Computed values

With PBEsol, we obtain for Ba2AlSbO6 [Fm-3m] a lowest zone-centre optic mode frequency (negative when imaginary) of 136.9 cm⁻¹, a mean electronic dielectric constant ε∞ of 4.539, a static refractive index n(0) averaged over directions of 2.130 and a birefringence Δn (ne − no) of 0.000.
With r2SCAN, we obtain for PuRu [Pm-3m] (+2.4% uniaxial strain along [110], other dimensions held) (remark: doubtful) a lowest zone-centre optic mode frequency (negative when imaginary) of 119.2 cm⁻¹.
Calculations on Cd4HgZnSe6 [P3m1] with Stillinger-Weber (force field) yield a lowest zone-centre optic mode frequency (negative when imaginary) of 28.67 cm⁻¹.
Calculations on AgHBr2 [I4/mcm] with PBEsol yield a lowest zone-centre optic mode frequency (negative when imaginary) of -35.48 cm⁻¹, a mean electronic dielectric constant ε∞ of 5.665 and a static refractive index n(0) averaged over directions of 2.380.
Calculations on TiMn4Mo [F-43m] with PBEsol yield a lowest zone-centre optic mode frequency (negative when imaginary) of 142.1 cm⁻¹.
With SevenNet-l3i5 (machine-learned potential), we obtain for Si4Ge3Sn [Pmm2] (+4.5% biaxial strain in the (010) plane, other dimensions held) a lowest zone-centre optic mode frequency (negative when imaginary) of 77.97 cm⁻¹.
Calculations on MgCoIrSn [F-43m] with PBEsol yield a lowest zone-centre optic mode frequency (negative when imaginary) of 152.4 cm⁻¹.
With PBEsol, we obtain for NaAlS2 [R-3m] a lowest zone-centre optic mode frequency (negative when imaginary) of -102.5 cm⁻¹.
With rev-vdW-DF2, we obtain for Hg2STe [R3m] a lowest zone-centre optic mode frequency (negative when imaginary) of 10.05 cm⁻¹.
With SevenNet-0 (machine-learned potential), we obtain for Ta2CuCS2 [P3m1] a lowest zone-centre optic mode frequency (negative when imaginary) of 74.24 cm⁻¹.
With PET-OMat-S (machine-learned potential), we obtain for Ti2W5 [Fmmm] a lowest zone-centre optic mode frequency (negative when imaginary) of 46.10 cm⁻¹.
Calculations on GePBr [P6_3mc] (at 3 GPa) with rev-vdW-DF2 yield a lowest zone-centre optic mode frequency (negative when imaginary) of -52.23 cm⁻¹.